Computed values

We ran transition-state theory with Eckart tunneling on PBE0-D3(BJ)//ωB97X-D3(BJ) on the gas-phase protolysis TaI5 + HN(CH3)2 → Ta(N(CH3)2)I4 + HI (remark: the same calculation in ωB97M-V missed its lab check on rates; part of the path wasn't followed, so the barrier may be higher) and found that its log10 of the high-pressure-limit rate constant (cm³ molecule⁻¹ s⁻¹) at 100 °C is -17.5, its log10 of the high-pressure-limit rate constant (cm³ molecule⁻¹ s⁻¹) at 200 °C is -17.1, its log10 of the high-pressure-limit rate constant (cm³ molecule⁻¹ s⁻¹) at 300 °C is -16.7 and its log10 of the high-pressure-limit rate constant (cm³ molecule⁻¹ s⁻¹) at 400 °C is -16.5.
When BCl₂OCH₃ + CH₃OH → BCl(OCH₃)₂ + HCl (gas-phase protonolysis) is calculated with transition-state theory with Eckart tunneling on PW6B95-D3(BJ)//ωB97X-D3(BJ) (remark: the same calculation in ωB97M-V missed its lab check on rates), the log10 of the high-pressure-limit rate constant (cm³ molecule⁻¹ s⁻¹) at 100 °C is -18.7, the log10 of the high-pressure-limit rate constant (cm³ molecule⁻¹ s⁻¹) at 200 °C is -17.8, the log10 of the high-pressure-limit rate constant (cm³ molecule⁻¹ s⁻¹) at 300 °C is -17.3 and the log10 of the high-pressure-limit rate constant (cm³ molecule⁻¹ s⁻¹) at 400 °C is -16.8.
When the gas-phase abstraction Ir(acac)(cod) + CH3 → Ir(cyclo[CH2CH2CHCHCH2CHCHCH])(acac) + CH4 (acac: acetylacetonate, cod: 1,5-cyclooctadiene) is calculated with transition-state theory with Eckart tunneling on r2SCAN-D4//ωB97X-D3(BJ) (remark: not checked against measurements), the log10 of the high-pressure-limit rate constant (cm³ molecule⁻¹ s⁻¹) at 100 °C is -15.1, the log10 of the high-pressure-limit rate constant (cm³ molecule⁻¹ s⁻¹) at 200 °C is -14.8, the log10 of the high-pressure-limit rate constant (cm³ molecule⁻¹ s⁻¹) at 300 °C is -14.5 and the log10 of the high-pressure-limit rate constant (cm³ molecule⁻¹ s⁻¹) at 400 °C is -14.2.
We ran transition-state theory with Eckart tunneling on PBE0-D3(BJ)//ωB97X-D3(BJ) on the oxidative addition MoI₄(g) + H₂(g) → MoH₂I₄(g) (remark: the same calculation in ωB97M-V missed its lab check on rates; in ωB97M-V at 300 °C it's limited by the product's own Gibbs energy, so only an upper bound; needs a change of spin, so may be far slower; may be far slower at low pressure; a path in another spin may be far faster; the path was sought to a higher form of the product, so it may be slower) and found that its log10 of the HPL rate coefficient (cm³ molecule⁻¹ s⁻¹) on the singlet PES at 100 °C is -26.4, its log10 of the HPL rate coefficient (cm³ molecule⁻¹ s⁻¹) on the singlet PES at 200 °C is -23.3, its log10 of the HPL rate coefficient (cm³ molecule⁻¹ s⁻¹) on the singlet PES at 300 °C is -21.3 and its log10 of the HPL rate coefficient (cm³ molecule⁻¹ s⁻¹) on the singlet PES at 400 °C is -19.8.
We ran transition-state theory with Eckart tunneling on PW6B95-D3(BJ)//ωB97X-D3(BJ) on the gas-phase oxidative addition Cu(hfac) + SiH2Cl2 → Cu(SiH2Cl)(hfac)Cl (hfac: hexafluoroacetylacetonate) (remark: the same calculation in ωB97M-V missed its lab check on rates; needs a change of spin, so may be far slower; may be far slower at low pressure; a path in another spin may be far faster) and found that its triplet-channel log₁₀[k_∞(100 °C)/(cm³ molecule⁻¹ s⁻¹)] is -38.4, its triplet-channel log₁₀[k_∞(200 °C)/(cm³ molecule⁻¹ s⁻¹)] is -33.3, its triplet-channel log₁₀[k_∞(300 °C)/(cm³ molecule⁻¹ s⁻¹)] is -29.9 and its triplet-channel log₁₀[k_∞(400 °C)/(cm³ molecule⁻¹ s⁻¹)] is -27.6.
When gas-phase ligand exchange between Mo(CH₂CHCH₂)₄ and SiH₃N(CH₃)₂ to give Mo(CH₂CHCH₂)₃(N(CH₃)₂) and SiH₃CH₂CHCH₂ is calculated with transition-state theory with Eckart tunneling on PW6B95-D3(BJ)//ωB97X-D3(BJ) (remark: not checked against measurements; part of the path wasn't followed, so the barrier may be higher), the log10 of the high-pressure-limit rate constant (cm³ molecule⁻¹ s⁻¹) at 100 °C is -43.1, the log10 of the high-pressure-limit rate constant (cm³ molecule⁻¹ s⁻¹) at 200 °C is -37.4, the log10 of the high-pressure-limit rate constant (cm³ molecule⁻¹ s⁻¹) at 300 °C is -33.6 and the log10 of the high-pressure-limit rate constant (cm³ molecule⁻¹ s⁻¹) at 400 °C is -30.9.
When the abstraction reaction Al(C₂H₅)₃ + H → Al(C₂H₄)(C₂H₅)₂ + H₂ in the gas phase is calculated with transition-state theory with Eckart tunneling on PBE0-D3(BJ)//ωB97X-D3(BJ), the log10 of the high-pressure-limit rate constant (cm³ molecule⁻¹ s⁻¹) at 100 °C is -10.0, the log10 of the high-pressure-limit rate constant (cm³ molecule⁻¹ s⁻¹) at 200 °C is -10.2, the log10 of the high-pressure-limit rate constant (cm³ molecule⁻¹ s⁻¹) at 300 °C is -10.3 and the log10 of the high-pressure-limit rate constant (cm³ molecule⁻¹ s⁻¹) at 400 °C is -10.3.
We ran transition-state theory with Eckart tunneling on r2SCAN-D4//ωB97X-D3(BJ) on the gas-phase oxidative addition Rh(EtCp)(CO) + CH3CH2I → Rh(C2H5)(EtCp)I(CO) (remark: the same calculation in ωB97M-V missed its lab check on rates; overstated, as the saddle lies below the reactants; may be far slower at low pressure; backside and radical paths weren't searched) and found that its log10 of the high-pressure-limit rate constant (cm³ molecule⁻¹ s⁻¹) at 100 °C is -10.3, its log10 of the high-pressure-limit rate constant (cm³ molecule⁻¹ s⁻¹) at 200 °C is -11.4, its log10 of the high-pressure-limit rate constant (cm³ molecule⁻¹ s⁻¹) at 300 °C is -12.2 and its log10 of the high-pressure-limit rate constant (cm³ molecule⁻¹ s⁻¹) at 400 °C is -12.7.
We ran transition-state theory with Eckart tunneling on PBE0-D3(BJ)//ωB97X-D3(BJ) on the bimolecular gas-phase exchange Pt(CH₂CHCH₂)₂ + SiCl(CH₃)₃ → Pt(CH₂CHCH₂)Cl + Si(CH₂CHCH₂)(CH₃)₃ (remark: not checked against measurements; part of the path wasn't followed, so the barrier may be higher) and found that its log10 of the high-pressure-limit rate constant (cm³ molecule⁻¹ s⁻¹) at 100 °C is -32.0, its log10 of the high-pressure-limit rate constant (cm³ molecule⁻¹ s⁻¹) at 200 °C is -28.5, its log10 of the high-pressure-limit rate constant (cm³ molecule⁻¹ s⁻¹) at 300 °C is -26.2 and its log10 of the high-pressure-limit rate constant (cm³ molecule⁻¹ s⁻¹) at 400 °C is -24.6.
When the gas-phase protolysis SiBr4 + HN(CH3)2 → SiBr3N(CH3)2 + HBr is calculated with transition-state theory with Eckart tunneling on ωB97M-V//ωB97X-D3(BJ) (remark: this method missed its lab check on rates), the log10 of the high-pressure-limit rate constant (cm³ molecule⁻¹ s⁻¹) at 100 °C is -17.1, the log10 of the high-pressure-limit rate constant (cm³ molecule⁻¹ s⁻¹) at 200 °C is -16.6, the log10 of the high-pressure-limit rate constant (cm³ molecule⁻¹ s⁻¹) at 300 °C is -16.3 and the log10 of the high-pressure-limit rate constant (cm³ molecule⁻¹ s⁻¹) at 400 °C is -16.1.
When the gas-phase ligand exchange Al(CH3CH(CH3)O)(CH3)2 + SiCl(CH3)3 → Al(CH3CH(CH3)O)(CH3)Cl + Si(CH3)4 is calculated with transition-state theory with Eckart tunneling on r2SCAN-D4//ωB97X-D3(BJ) (remark: not checked against measurements), the log10 of the high-pressure-limit rate constant (cm³ molecule⁻¹ s⁻¹) at 100 °C is -28.3, the log10 of the high-pressure-limit rate constant (cm³ molecule⁻¹ s⁻¹) at 200 °C is -25.8, the log10 of the high-pressure-limit rate constant (cm³ molecule⁻¹ s⁻¹) at 300 °C is -24.1 and the log10 of the high-pressure-limit rate constant (cm³ molecule⁻¹ s⁻¹) at 400 °C is -23.0.
When the gas-phase oxidative addition Ru(Me-amd)2(CO) + HI → RuH(Me-amd)2I(CO) (Me-amd: N,N'-dimethylacetamidinate) is calculated with transition-state theory with Eckart tunneling on r2SCAN-D4//ωB97X-D3(BJ) (remark: the same calculation in ωB97M-V missed its lab check on rates; in ωB97M-V at 300 °C it's limited by collisions, so only an upper bound; overstated, as the saddle lies below the reactants; may be far slower at low pressure), the log10 of the high-pressure-limit rate constant (cm³ molecule⁻¹ s⁻¹) at 100 °C is -9.6, the log10 of the high-pressure-limit rate constant (cm³ molecule⁻¹ s⁻¹) at 200 °C is -9.6, the log10 of the high-pressure-limit rate constant (cm³ molecule⁻¹ s⁻¹) at 300 °C is -9.5 and the log10 of the high-pressure-limit rate constant (cm³ molecule⁻¹ s⁻¹) at 400 °C is -9.6.